1. O vacancy with added OH near the interface of nitrided SiO2 on the polar faces of 4H-SiC, 0.9 Å from interface 1 on the nitrided amorphous SiO2 side, Si face (0001) of 4H-SiC: r2SCAN (remark: one site in one model; a lower structure may be missing; not checked against measurements) passivation reaction energy (negative if exothermic) exchanging atoms with H2 molecules and O2 molecules (Fermi level at mid-gap of 4H-SiC) -4.37 eV, ΔEr of passivation by H2O releasing 1/2 H2 (ΔEr < 0 exothermic), EF = midgap of 4H-SiC -1.89 eV